Simulation summary

| Crystal | System | Theory | Mean Bader net atomic charge on gallium [e] | Mean Bader net atomic charge on hafnium [e] | Mean Bader net atomic charge on zirconium [e] | Mean Bader net atomic charge on oxygen [e] |
|---|---|---|---|---|---|---|
| polar orthorhombic Hf$_{0.5}$Zr$_{0.5}$O$_2$ (space group 29) with cation-site Ga at 6.25% and compensating O vacancies on 1.56% of the O sublattice | film orientation (001), +2% biaxial strain, Hf$_{15}$Zr$_{15}$Ga$_2$O$_{63}$ simulation cell, one quasi-random structure | r²SCAN+rVV10 | 1.99 | 2.73 | 2.69 | -1.35 |